Relaxed structures from a DFT study of the aqueous equilibrium [ReO3(OH)(H2O)] + C4H6O6 ⇌ [ReO3(C4H5O6)(H2O)] + H2O; ligand, in any protonation state: L-tartrate

They can include metastable forms and fragments. Learned potentials proposed many of the starting structures.

A dissolved species (4 C, 7 H, 10 O and 1 Re atoms, singlet), relaxed in B3LYP-D4 in a continuum of water:
22
pbc="F F F"
Re 2.3 -1.305 -0.071
O 0.909 -1.537 1.419
C -0.387 -1.402 1.339
O -1.157 -1.704 2.234
C -0.888 -0.799 0.022
O 0.237 -0.672 -0.852
C -1.515 0.575 0.283
O -0.561 1.379 0.94
C -2.038 1.165 -1.031
O -1.525 2.35 -1.325
O -2.857 0.583 -1.713
H -1.634 -1.474 -0.416
H -2.403 0.415 0.919
O 2.075 0.783 0.828
O 2.023 -2.879 -0.689
O 3.667 -1.486 0.942
O 2.866 -0.439 -1.443
H 0.038 -0.987 -1.75
H -0.971 2.174 1.314
H -1.911 2.681 -2.159
H 2.584 1.442 0.327
H 1.149 1.135 0.883

A dissolved species (4 C, 5 H, 9 O and 1 Re atoms, singlet), relaxed in B3LYP-D4 in a continuum of water:
19
pbc="F F F"
Re 2.263 -0.954 -0.448
O 0.341 -1.034 2.542
C -0.568 -0.581 1.882
O -1.66 -0.017 2.381
C -0.605 -0.596 0.35
O 0.446 -1.381 -0.153
C -0.468 0.829 -0.242
O 0.909 1.145 -0.255
C -1.002 0.908 -1.672
O -2.29 0.59 -1.72
O -0.339 1.238 -2.629
H -1.559 -1.05 0.044
H -1.038 1.55 0.362
O 2.914 -2.536 -0.479
O 2.601 -0.286 -1.988
O 3.144 -0.109 0.753
H -1.619 -0.002 3.357
H 1.153 1.634 0.549
H -2.622 0.654 -2.636

A dissolved species (4 C, 7 H, 10 O and 1 Re atoms, singlet), relaxed in B3LYP-D4 in a continuum of water:
22
pbc="F F F"
Re -1.88 -1.398 -0.213
O -0.923 -0.832 -1.914
C 0.363 -0.548 -1.913
O 0.979 -0.221 -2.909
C 0.983 -0.689 -0.521
O -0.028 -1.103 0.348
C 1.637 0.618 -0.055
O 0.687 1.67 0.026
C 2.293 0.408 1.316
O 1.903 1.239 2.269
O 3.12 -0.457 1.518
H 1.769 -1.462 -0.586
H 2.443 0.872 -0.761
O -1.899 0.882 0.204
O -2.408 -1.367 1.582
O -3.311 -0.973 -1.054
O -1.813 -3.082 -0.401
H -2.608 -0.494 1.967
H 0.938 2.4 -0.561
H -1.004 1.304 0.157
H -2.475 1.381 -0.397
H 1.233 1.854 1.897

A dissolved species (4 C, 7 H, 10 O and 1 Re atoms, singlet), relaxed in B3LYP-D4 in a continuum of water:
22
pbc="F F F"
Re -0.194 2.248 0.986
O 1.718 1.263 0.106
C 1.519 0.415 -0.764
O 2.457 -0.189 -1.429
C 0.087 0.046 -1.105
O -0.752 0.843 -0.317
C -0.17 -1.449 -0.855
O 0.219 -1.728 0.484
C -1.652 -1.833 -1.046
O -2.552 -1.023 -0.511
O -1.978 -2.861 -1.606
H -0.075 0.256 -2.178
H 0.421 -2.041 -1.567
O -0.145 0.306 2.226
O -1.771 2.512 1.605
O 0.883 2.724 2.245
O 0.016 3.495 -0.176
H 3.346 0.115 -1.153
H 0.215 -2.684 0.654
H -2.109 -0.187 -0.201
H -0.047 -0.533 1.709
H 0.563 0.305 2.891

A dissolved species with 12 outer waters (4 C, 29 H, 21 O and 1 Re atoms, singlet), relaxed in B3LYP-D4 in a continuum of water:
55
pbc="F F F"
Re 0.388 -2.169 -0.14
O -0.439 -1.954 1.995
C -1.585 -1.461 2.012
O -2.259 -1.204 3.063
C -2.151 -1.112 0.642
O -1.576 -2.024 -0.25
C -1.579 0.278 0.262
O -0.227 0.022 -0.031
C -2.309 0.932 -0.911
O -3.59 1.032 -0.717
O -1.708 1.354 -1.897
H -3.247 -1.145 0.62
H -1.672 0.978 1.109
O 0.474 -3.859 0.179
O 0.695 -2.058 -1.829
O 1.827 -1.54 0.597
H -1.741 -1.477 3.994
H 0.426 0.784 0.299
H -4.1 1.53 -1.471
O 2.255 -0.414 3.151
H 2.09 -0.76 2.249
H 1.685 0.367 3.219
O 2.126 2.156 -3.431
H 2.184 2.564 -4.309
H 1.485 1.399 -3.527
O 3.644 0.648 0.189
H 3.195 -0.218 0.208
H 3.939 0.776 -0.746
O -2.754 2.835 -4.017
H -2.417 3.743 -3.967
H -2.286 2.35 -3.303
O 4.446 1.154 -2.385
H 4.682 0.358 -2.884
H 3.633 1.504 -2.827
O 1.334 -2.537 4.67
H 1.333 -3.28 4.023
H 1.687 -1.766 4.163
O 0.284 0.197 -3.496
H 0.561 -0.612 -3.024
H -0.398 0.581 -2.906
O 0.469 3.336 -1.525
H -0.312 2.768 -1.654
H 1.094 3.035 -2.226
O 1.28 1.886 0.645
H 1.081 2.513 -0.097
H 2.196 1.54 0.472
O -1.132 -1.783 5.171
H -0.191 -2.111 4.992
H -1.596 -2.515 5.608
O -4.935 2.228 -2.528
H -4.259 2.587 -3.159
H -5.387 3.002 -2.158
O 1.407 -4.633 2.831
H 1.059 -4.398 1.949
H 0.889 -5.406 3.102

A dissolved species with 12 outer waters (4 C, 29 H, 21 O and 1 Re atoms, singlet), relaxed in B3LYP-D4 in a continuum of water:
55
pbc="F F F"
Re 1.115 -3.521 0.181
O -0.428 -2.946 3.352
C -0.933 -1.975 2.811
O -1.378 -0.906 3.426
C -1.113 -1.893 1.29
O -0.687 -3.09 0.684
C -0.274 -0.757 0.685
O 1.022 -1.292 0.57
C -0.761 -0.262 -0.682
O -2.051 -0.232 -0.813
O 0.049 0.111 -1.529
H -2.183 -1.75 1.085
H -0.27 0.124 1.345
O 0.795 -5.207 0.1
O 1.568 -3.097 -1.419
O 2.474 -3.398 1.223
H -1.329 -0.964 4.458
H 1.735 -0.767 1.123
H -2.391 0.104 -1.756
O 0.309 -3.12 6.03
H -0.044 -3.934 6.421
H 0.079 -3.17 5.075
O -2.235 2.863 -4.003
H -2.486 3.602 -3.428
H -1.273 2.709 -3.823
O -5.722 0.146 -2.843
H -6.1 0.599 -2.072
H -6.207 0.511 -3.6
O -1.268 -0.924 5.984
H -0.73 -1.728 6.201
H -2.143 -1.082 6.372
O 1.728 3.828 -1.774
H 2.03 3.041 -1.253
H 1.185 4.346 -1.161
O 0.33 2.141 -3.44
H 0.776 2.823 -2.878
H 0.121 1.415 -2.814
O 2.507 0.936 -4.649
H 1.717 1.404 -4.282
H 2.81 1.488 -5.386
O 2.461 1.446 -0.637
H 1.672 0.927 -0.898
H 3.16 1.161 -1.28
O 4.249 0.674 -2.551
H 4.972 1.31 -2.657
H 3.681 0.792 -3.354
O 0.945 1.155 3.665
H 0.148 0.605 3.567
H 0.639 2.06 3.498
O 2.666 0.158 1.765
H 2.719 0.776 0.995
H 2.105 0.606 2.446
O -2.996 0.434 -3.032
H -2.786 1.345 -3.364
H -3.98 0.373 -2.976

A dissolved species with 12 outer waters (4 C, 31 H, 22 O and 1 Re atoms, singlet), relaxed in B3LYP-D4 in a continuum of water:
58
pbc="F F F"
Re -0.642 2.945 -0.421
O 1.212 1.84 -1.187
C 1.042 1.127 -2.2
O 1.966 0.462 -2.781
C -0.372 1.035 -2.745
O -1.193 1.84 -1.957
C -0.853 -0.43 -2.71
O -0.802 -0.932 -1.403
C -2.272 -0.51 -3.284
O -3.188 -1.131 -2.571
O -2.542 -0.029 -4.372
H -0.36 1.389 -3.791
H -0.217 -1.021 -3.389
O -0.936 0.896 0.519
O -2.248 3.331 0.068
O 0.327 3.152 0.999
O -0.157 4.299 -1.364
H 2.917 0.517 -2.308
H -0.093 -1.643 -1.314
H -2.884 -1.495 -1.69
H -0.898 0.153 -0.145
H -0.301 0.656 1.257
O 0.772 0.191 2.418
H 1.596 0.338 1.906
H 0.714 -0.791 2.525
O 0.928 -2.846 -1.077
H 0.345 -3.326 -0.447
H 1.67 -2.508 -0.519
O 2.86 -1.978 0.707
H 2.252 -2.191 1.447
H 2.956 -1.005 0.738
O 2.837 3.101 2.398
H 2.494 2.702 3.232
H 2.021 3.294 1.895
O 2.99 0.9 0.758
H 2.33 1.264 0.132
H 3.156 1.652 1.38
O -0.965 -3.71 0.768
H -1.259 -4.615 0.951
H -1.774 -3.211 0.485
O -3.533 0.044 1.201
H -2.616 0.388 1.146
H -3.998 0.578 0.516
O 4.21 0.541 -1.671
H 4.012 0.63 -0.707
H 4.659 -0.314 -1.772
O -3.119 -2.27 -0.119
H -3.307 -1.456 0.428
H -3.942 -2.783 -0.105
O -4.454 1.687 -0.866
H -3.752 2.342 -0.687
H -4.145 1.211 -1.653
O 1.56 1.795 4.521
H 1.223 1.129 3.875
H 2.115 1.292 5.136
O 0.773 -2.532 2.521
H 0.093 -2.986 1.963
H 0.791 -3.005 3.367

A dissolved species with 12 outer waters (4 C, 31 H, 22 O and 1 Re atoms, singlet), relaxed in B3LYP-D4 in a continuum of water:
58
pbc="F F F"
Re -0.4 4.466 -0.04
O 1.072 2.776 -0.766
C 0.494 1.909 -1.446
O 1.069 0.935 -2.047
C -1.016 2.039 -1.578
O -1.461 2.861 -0.541
C -1.722 0.679 -1.596
O -1.425 -0.111 -0.469
C -3.239 0.875 -1.691
O -3.93 0.224 -0.761
O -3.781 1.539 -2.549
H -1.191 2.521 -2.562
H -1.424 0.161 -2.522
O -0.266 3.217 1.796
O -1.666 5.347 0.715
O 1.068 5.139 0.58
O -0.391 5.042 -1.665
H 2.086 0.796 -1.794
H -0.936 -0.95 -0.743
H -3.272 -0.219 -0.173
H -0.189 2.227 1.686
H 0.503 3.465 2.386
O -2.02 -4.757 1.356
H -2.814 -4.559 1.875
H -2.248 -4.509 0.421
O 2.71 -2.877 1.145
H 1.786 -3.073 1.427
H 3.28 -3.48 1.645
O 0.093 0.585 1.635
H -0.496 0.324 0.882
H -0.274 0.147 2.418
O -0.171 -2.328 -0.945
H -0.045 -2.571 0.005
H 0.744 -2.307 -1.32
O 3.364 0.318 -1.326
H 3.209 0.195 -0.344
H 4.094 0.95 -1.422
O -2.38 -4.021 -1.248
H -1.613 -3.411 -1.298
H -3.175 -3.469 -1.424
O 3.323 2.691 1.127
H 2.654 2.78 0.423
H 3.353 1.729 1.291
O 2.749 -0.105 1.23
H 2.822 -1.085 1.299
H 1.791 0.095 1.356
O 2.503 -2.445 -1.616
H 2.899 -1.56 -1.72
H 2.697 -2.683 -0.682
O 0.028 -3.025 1.716
H -0.726 -3.673 1.695
H -0.271 -2.282 2.262
O -4.714 -2.551 -1.715
H -4.961 -2.543 -2.652
H -4.606 -1.612 -1.482
O 1.92 3.718 3.239
H 2.517 3.347 2.539
H 1.997 3.11 3.99
